DFT (r2SCAN) predicts that Ag2GeMgTe4 (space group I-4) (temperature: 900, carriers: electrons, doping: 19) has an electron drift mobility along the second-best axis at T = 900 K from AMSET of 36 cm² V⁻¹ s⁻¹, a ratio of POP to total scattering rate for electrons in the pristine crystal at T = 900 K of 83 %, a polar optical phonon scattering rate of electrons in the pure crystal at 900 K of 83.1 per ps, an electron mobility at n = 10¹⁹ cm⁻³ and 900 K (AMSET) of 27 cm² V⁻¹ s⁻¹, an n-type electrical conductivity from AMSET at a carrier density of 10¹⁹ cm⁻³ and T = 900 K of 44 S/cm and a peak n-type thermoelectric power factor S²σ at 900 K along the most favorable axis, from AMSET of 13.0 μW/(cm K²).

DFT (r2SCAN) gives LaN3V (space group P1) (temperature: 900, carriers: electrons, doping: 19) an electron drift mobility along the second-best axis at T = 900 K from AMSET of 2 cm² V⁻¹ s⁻¹, a ratio of POP to total scattering rate for electrons in the pristine crystal at T = 900 K of 90 %, a polar optical phonon scattering rate of electrons in the pure crystal at 900 K of 383.7 per ps, an electron mobility at n = 10¹⁹ cm⁻³ and 900 K (AMSET) of 2 cm² V⁻¹ s⁻¹, an n-type electrical conductivity from AMSET at a carrier density of 10¹⁹ cm⁻³ and T = 900 K of 3 S/cm and a peak n-type thermoelectric power factor S²σ at 900 K along the most favorable axis, from AMSET of 14.4 μW/(cm K²).

DFT (r2SCAN) predicts that SeTeW (space group P-3m1) (temperature: 900, carriers: electrons, doping: 19) has an electron drift mobility along the second-best axis at T = 900 K from AMSET of 70 cm² V⁻¹ s⁻¹, a ratio of POP to total scattering rate for electrons in the pristine crystal at T = 900 K of 58 %, a polar optical phonon scattering rate of electrons in the pure crystal at 900 K of 18.0 per ps, an electron mobility at n = 10¹⁹ cm⁻³ and 900 K (AMSET) of 35 cm² V⁻¹ s⁻¹, an n-type electrical conductivity from AMSET at a carrier density of 10¹⁹ cm⁻³ and T = 900 K of 57 S/cm and an electron DP constant of 2.0 eV.

DFT (r2SCAN) predicts that MgHgTe2 (space group R3m) (temperature: 900, carriers: electrons, doping: 19) has an electron drift mobility along the second-best axis at T = 900 K from AMSET of 185 cm² V⁻¹ s⁻¹, a ratio of POP to total scattering rate for electrons in the pristine crystal at T = 900 K of 96 %, a polar optical phonon scattering rate of electrons in the pure crystal at 900 K of 106.8 per ps, an electron mobility at n = 10¹⁹ cm⁻³ and 900 K (AMSET) of 110 cm² V⁻¹ s⁻¹, an n-type electrical conductivity from AMSET at a carrier density of 10¹⁹ cm⁻³ and T = 900 K of 178 S/cm and a peak n-type thermoelectric power factor S²σ at 900 K along the most favorable axis, from AMSET of 4.4 μW/(cm K²).